Simulation summary

[transition-state theory on rev-vdW-DF2//r2SCAN+rVV10] α-cristobalite SiO₂(101) at a single-silanol coverage of 4.9 groups/nm², etch step (*O)3Si(NH2) + H2O(g) → (*O)2Si(NH2)(OH) + *OH (H2O breaking the Si-O back bond), simulation cell of 1.63 nm² (remark: r2SCAN+rVV10 missed its lab check on barriers): log10 of the rate of crossing the barrier in s⁻¹ (from the gas at 1 Torr, per free site, 25 °C) = -16.6, log10 of the rate of crossing the barrier in s⁻¹ (from the gas at 1 Torr, per free site, 250 °C) = -8.8, log10 of the rate of crossing the barrier in s⁻¹ (from the gas at 1 Torr, per free site, 600 °C) = -4.6, log10 of the rate constant of crossing the barrier in s⁻¹ (from the adsorbed state, 25 °C) = -13.9, log10 of the rate constant of crossing the barrier in s⁻¹ (from the adsorbed state, 250 °C) = -2.9, log10 of the rate constant of crossing the barrier in s⁻¹ (from the adsorbed state, 600 °C) = 3.0
[transition-state theory on RPBE//r2SCAN+rVV10] clean stepped Si(001)-2×1 with rebonded SB steps, reaction Si3H8(g) → SiH(SiH3)2* + H* (dissociative adsorption) at two neighbouring rebonded atoms at a step's foot (bare Si and bare Si), A = 4.73 nm² per surface cell (remark: r2SCAN+rVV10 missed its lab check on barriers; other bonds change too; the steps were kept buckled, though a level form with spins is lower in some methods): log10 of the rate of crossing the barrier in s⁻¹ (from the gas at 1 Torr, per free site, 600 °C) = -0.2, log10 of the rate of crossing the barrier in s⁻¹ (from the gas at 1 Torr, per free site, 800 °C) = 0.0, log10 of the rate of crossing the barrier in s⁻¹ (from the gas at 1 Torr, per free site, 1000 °C) = 0.2